When the gas-phase reaction SbH2(NHtBu) → SbH2(NH2) + Me2C=CH2 is calculated with transition-state theory on ωB97M-V//PBE0-D3(BJ) (remark: not checked against measurements), the lg(k∞/s⁻¹) at T = 200 °C is -17.6, the lg(k∞/s⁻¹) at T = 300 °C is -12.2 and the lg(k∞/s⁻¹) at T = 400 °C is -8.3.

When diamond-cubic Ge (Fd-3m) with 3.12% of its atoms replaced by Al (1.4×10²¹ cm⁻³) (periodically repeated neutral dopants, lattice constants fixed at the undoped r2SCAN values, no SOC, L-point conduction band edge) is calculated with DFT-r2SCAN (remark: the same calculation in HSE06 missed its lab check), the doping-induced increase in optical bandgap is 0.905 eV, the hole optical effective mass is 0.321 m0 and the bare free-carrier plasmon energy is 2.42 eV.

We ran optB88-vdW//r2SCAN+rVV10 on HfCl4 adsorbed on a full inhibitor layer of trimethoxy(phenyl)silane (bound by SiPh(OMe)3 → SiC9H13O3* + ½ H2; 1.3 per nm²), less one molecule per cell, on clean W(110) (supercell area of 1.48 nm²) (remark: not checked against measurements) and found that its E_ads of the molecule (negative = bound) is -2.77 eV.

When one He atom in GeS2 glass (min.-energy site, 1 cell, d(center–nearest atom) = 3.29 Å in pristine glass, min. contact d(He···S) = 3.29 Å) is calculated with r2SCAN+rVV10 (remark: not checked against measurements; a learned potential made the glass), the solution energy (relative to the free gas, negative if bound) is -0.02 eV and the ZPE correction to the solution energy is 0.02 eV.

We ran DFT-HSE06 on orthorhombic NiTiGe [Pnma, orthorhombic] (structure optimized with r2SCAN, axes chosen so that c > a > b) (remark: its Fermi surface is small, so slight doping could change this greatly) and found that its v_F (Fermi-surface average) is 2.98 ×10⁵ m/s.

We ran r2SCAN with spin–orbit coupling + Boltzmann transport with a constant mean free path on orthorhombic OsHfSi [Ima2, orthorhombic] (r2SCAN-optimized geometry with lattice parameters c < a < b) (remark: not checked against measurements) and found that its three-axis-averaged transverse orbital Δρ/ρ(0) at Bℓ = 100 T nm (ℓ the mean free path) is 1.8 %, its three-axis-averaged transverse orbital Δρ/ρ(0) at Bℓ = 1000 T nm (ℓ the mean free path) is 40 %, its longitudinal orbital MR ratio [ρ(B) − ρ(0)]/ρ(0) at Bℓ = 100 T nm, three-axis mean is 0.56 % and its longitudinal orbital MR ratio [ρ(B) − ρ(0)]/ρ(0) at Bℓ = 1000 T nm, three-axis mean is 12 %.

We ran r2SCAN + transition-state theory with a kT/h prefactor on a Si dangling bond backed by two C and one N near the nitrided SiO₂/4H-SiC(112̄0) interface (0.6 Å into the 4H-SiC from interface 1, total charge +1, reaction: Si-H + H in a bond of the channel → bare Si + H2) (remark: one path at one site in one model; the bonds that change differ from those named; the same calculation in HSE06 missed its lab check) and found that its order of magnitude, log10(k/s⁻¹), of the forward rate with zero-point vibrational energy correction at 125 °C is 4.4, its order of magnitude, log10(k/s⁻¹), of the forward rate with zero-point vibrational energy correction at 400 °C is 8.1, its log10 k_r (s⁻¹, ZPE-corrected, T = 125 °C) is 0.5 and its log10 k_r (s⁻¹, ZPE-corrected, T = 400 °C) is 5.8.

We ran scalar-relativistic r2SCAN on the Rh–Os pair (neutral atoms, isolated) (zero of energy at infinitely separated atoms, lowest electronic state obtained) (remark: not checked against measurements; lacks spin-orbit coupling, which matters here) and found that its interatomic potential at 1.8 Å is 0.028 eV, its interatomic potential at 2 Å is -2.974 eV and its interatomic potential at 2.2 Å is -3.569 eV.

When the gas-phase reaction MoO2(acac)2 + NH3 → MoO2(NH2)(acac) + Hacac (acac: acetylacetonato) is calculated with ωB97M(2)//PBE0-D3(BJ) (remark: not checked against measurements), the ΔrH(298 K) is 76.5 kJ/mol.

We ran B2GP-PLYP-D3(BJ)//ωB97X-D3(BJ) on the gas-phase reaction e + InF3(C2H4) → InF2(C2H4) + F⁺ + 2e (remark: not checked against measurements) and found that its 0 K thermochemical limit for the reaction is 22.00 eV.

We ran DFT-r2SCAN on the 14 non-hydroxyl O atoms (those within 4 Å of the defect) at interstitial H (charge +1; as a hydroxyl; nearest metals Ga at 2.3 Å, Zn at 2.4 Å, Ga at 2.5 Å, Zn at 2.7 Å and Ga at 2.9 Å) in a-InGaZnO (In:Ga:Zn = 1:2:1) (remark: not checked against measurements; a learned potential made the glass; without the cell's charged background, about 0.2 eV higher per unit of positive charge) and found that its mean initial-state O 1s core-level shift (CLS) in binding energy vs. the same atoms without the defect is 0.06 eV.

We ran binary-encounter-Bethe (BEB) theory on Hartree-Fock orbitals with an ωB97M-V threshold on gaseous AlOF (name: fluorooxoaluminium) (remark: not checked against measurements) and found that its total electron-impact ionization cross section at 12 eV is 0.277 Å², its total electron-impact ionization cross section at 15 eV is 0.927 Å², its total electron-impact ionization cross section at 20 eV is 1.91 Å², its total electron-impact ionization cross section at 30 eV is 3.50 Å², its total electron-impact ionization cross section at 50 eV is 4.93 Å² and its total electron-impact ionization cross section at 70 eV is 5.37 Å².

When W(NtBu)2(NMe2)2 adsorbed on Si(100)-(2×1), with one Cl on each dimer atom (adsorbed as the whole molecule, 0.42 per square nanometre) is calculated with RPBE-D3//r2SCAN+rVV10 (remark: not checked against measurements; the gap nearly closes, so it's sensitive to the cell and method), the binding energy to the surface (negative if bound) is -0.54 eV.

We ran ωB97M-V//ωB97X-D3(BJ) on gaseous Ir(PF3) (name: (trifluorophosphine)iridium) and found that its spin degeneracy of the electronic ground state is 2.

We ran harmonic transition-state theory on RPBE//rev-vdW-DF2 on the surface reaction SiH2N(CH3)2* → SiHN(CH3)2* + H* on the Si-terminated PtSi(011) surface (axes b < a < c) and found that its log10 of the rate constant of the forward reaction in s⁻¹ at 200 °C is 3.5, its log10 of the rate constant of the forward reaction in s⁻¹ at 300 °C is 5.2, its log10 of the rate constant of the forward reaction in s⁻¹ at 400 °C is 6.4 and its log10 of the backward rate constant in site⁻¹ s⁻¹ at 300 °C and unit coverages is 1.5.

We ran scalar-relativistic ωB97M-V on an isolated pair of neutral N and Os atoms (lowest electronic state found, head-on collision, by centre-of-mass energy) (remark: not checked against measurements; lacks spin-orbit coupling, which matters here) and found that its distance of closest approach at 1 eV is 1.289 Å, its distance of closest approach at 3 eV is 1.254 Å, its distance of closest approach at 10 eV is 1.169 Å, its distance of closest approach at 30 eV is 1.037 Å and its distance of closest approach at 100 eV is 0.848 Å.

When Y–Ga co-doped polar o-phase ZrO2 (Pca2_1) with Y on 6.25% and Ga on 6.25% of cation sites, compensated by vacancies on 3.12% of O sites (zero pressure, one Zr28Y2Ga2O62 SQS) is calculated with HSE06 on r2SCAN+rVV10 geometries (remark: not checked against measurements), the computed band gap (counting any defect levels) is 5.1 eV.

We ran CCSD(T)//PBE0-D3(BJ) on the gas-phase reaction ZnHPh → Zn + C6H6 (remark: not checked against measurements; a large T1 diagnostic) and found that its one-step activation enthalpy at 298 K is 333.4 kJ/mol.

When the gas-phase reaction Si(NEt2)4 → Si(NHEt)(NEt2)3 + C2H4 is calculated with ωB97M-V//PBE0-D3(BJ) (remark: not checked against measurements), the one-step activation enthalpy at 298 K is 286.9 kJ/mol, the single-step barrier height in Gibbs free energy at 298 K and 1 bar is 284 kJ/mol, the single-step barrier height in Gibbs free energy at 500 K and 1 bar is 282 kJ/mol and the single-step barrier height in Gibbs free energy at 700 K and 1 bar is 281 kJ/mol.

We ran rev-vdW-DF2 on Al–F scission in adsorbed Al(CH3CH(CH2)CH3)2F yielding surface-bound Al(CH3CH(CH2)CH3)2 and F fragments on Al/Co-terminated CoAl(110) (remark: this method puts whole depositions too far uphill) and found that its Δ_rE for separately adsorbed species is 0.50 eV.

When the THF-loss channel leading to GeH2⁻ in gas-phase DEA to GeH2·THF (thf: tetrahydrofuran) is calculated with CCSD(T)//ωB97X-D3(BJ) (remark: not checked against measurements), the 0 K thermochemical limit for the reaction is -0.29 eV.

When Al-substituted ZnO (P63mc, Zn-site dopant fraction 2.78%, dopant concentration 1.2×10²¹ cm⁻³) (periodically doped with neutral impurities, r2SCAN cell parameters from before doping, excluding SOC) is calculated with HSE06 on r2SCAN geometries (remark: not checked against measurements), the Fermi energy E_F above the conduction-band minimum (CBM) is 1.200 eV.

We ran DFT-r2SCAN on an O atom (bonded to 1 In, 1 Ga and 1 Zn; 2.97 Å from the defect) at an O vacancy holding one H (charge +1; as H on metal; the missing O was bonded to 1 In, 1 Ga and 2 Zn; nearest metals Zn at 2.0 Å, Zn at 2.0 Å, In at 2.2 Å, Ga at 2.5 Å and Zn at 3.4 Å) in amorphous In-Ga-Zn oxide (In:Ga:Zn = 1:1:2) (remark: not checked against measurements; a learned potential made the glass; without the cell's charged background, about 0.2 eV higher per unit of positive charge; with the core hole its sign may differ) and found that its O 1s BE shift (initial state only) vs. mean O BE of the defect-free film is 0.37 eV and its ΔE_B(O 1s, initial state) with respect to the same site in the defect-free cell is 0.22 eV.

When an Al atom (bonded to 2 C and Cl, and to O of the surface) of intact adsorbed AlMe2Cl on hydroxylated α-Al2O3(0001), with 15.3 bridging OH per nm² (coverage 0.73 per nm²) is calculated with r2SCAN ΔSCF on r2SCAN+rVV10 geometries (remark: not checked against measurements), the Al 2p3/2 binding energy shift relative to Al bonded to 2 C and Cl in gas-phase AlMe2Cl is -2.91 eV, the initial-state part of the Al 2p3/2 shift (relative to Al bonded to 2 C and Cl in gaseous AlMe2Cl) is -1.83 eV and the final-state (screening) part of the Al 2p3/2 shift (relative to Al bonded to 2 C and Cl in gaseous AlMe2Cl) is -1.08 eV.

We ran r2SCAN+rVV10 on the reaction Ru(dmbd)(CO)2* + H2 → Ru(dmbd)(CO)2(H2) (which leaves the surface) on β-Si3N4(0001) with 6.0 OH and 6.0 NH per nm², carrying the product of Ru(dmbd)(CO)3 → Ru(dmbd)(CO)2* + CO (supercell area of 1.50 nm²) (remark: not checked against measurements; the slab has a lower form) and found that its E(adsorbed products) − E(separated reactants) is -0.23 eV, its reaction energy from the separated reactants to the separated products is 0.39 eV and its byproduct desorption energy, E_des is 0.61 eV.

When Al(N(CH3)3) adsorbed on Al-terminated RuAl(100) is calculated with rev-vdW-DF2, the net Bader charge of the adsorbate is -0.22 e, the adsorption-induced work function change at a coverage of one adsorbate per 1.07 nm² is -0.80 eV and the ω_max of the adsorbate (harmonic) is 3027 1/cm.

We ran rev-vdW-DF2 with spin-orbit coupling on few-layer MoS2 (N = 3) in the AbA BaB AbA configuration (anion positions in capital letters, lowest atomic plane first) (remark: not checked against measurements) and found that its site-averaged electrostatic potential difference φ_2 − φ_1 (layers indexed bottom to top) is 8.5 mV and its site-averaged electrostatic potential difference φ_3 − φ_2 (layers indexed bottom to top) is -8.5 mV.

When wurtzite Al0.75Sc0.25N alloyed with B at 4.17% of the cation sites (zero external stress, single Al34Sc12B2N48 SQS cell, lowest-lying free (unconstrained) switching path found, 48-f.u. cell) is calculated with HSE06 on r2SCAN+rVV10 geometries (remark: not checked against measurements), the ferroelectric switching barrier is 59.1 meV per formula unit.

When the Cu–Cs pair (neutral atoms, isolated) (zero of energy at infinitely separated atoms, lowest electronic state obtained) is calculated with scalar-relativistic r2SCAN (remark: not checked against measurements; the basis may hold a barely bound electron too tightly), the interatomic potential at 0.4 Å is 4516.7 eV.

We ran ωB97X-D3(BJ) on the gas-phase reaction between SiBr4 and CH3 yielding SiBr3 and CH3Br by abstraction and found that its newly formed C–Br bond distance in product 2 is 1.93 Å, its BO_Mayer(C–Br) of the new bond in product 2 is 1.00 and its q_Hirshfeld(C) in product 2 is -0.10 e.

When the gas-phase ligand exchange Al(N(CH3)2)3 + AlH3 → AlH(N(CH3)2)2 + AlH2(N(CH3)2) is calculated with ωB97M-V//ωB97X-D3(BJ) (remark: not checked against measurements), the reaction enthalpy ΔH_r (298 K) is -22.4 kJ/mol, the Δ_rG(100 °C, 1 bar) is -34.2 kJ/mol, the Δ_rG(200 °C, 1 bar) is -37.9 kJ/mol, the Δ_rG(300 °C, 1 bar) is -41.8 kJ/mol and the Δ_rG(400 °C, 1 bar) is -45.7 kJ/mol.

We ran LAK ΔSCF on r2SCAN geometries on an O atom (bonded to 3 Hf at 1.99 to 2.12 Å; 3.0 Å from the defect's centre; 4.3 Å into the monoclinic HfO2(001) from the electrode's outer plane) at Al on Hf's site (2.8 Å into the monoclinic HfO2(001) from the electrode's outer plane) in a stack of Ti3AlC(001)/m-HfO2(001)/Ti3AlC(001) stack (remark: atoms' shifts narrowly missed their lab check; one small model of the interface; the stack's own moments are left out; the oxide's binding energies are probably too high) and found that its O 1s binding energy relative to the Fermi level, calibrated to one measured line is 531.25 eV.